## orthorhombic Ba3Ge4(010) [Immm, orthorhombic], 7.5 Å thick layer
PET-MAD-S 1.6 (machine-learned potential) results
surface formation energy: 0.9 J/m2

## orthorhombic In5Rh2Ba(010) [Immm, orthorhombic], 19.5 Å thick layer
GGA-PBEsol results
surface formation energy: 0.9 J/m2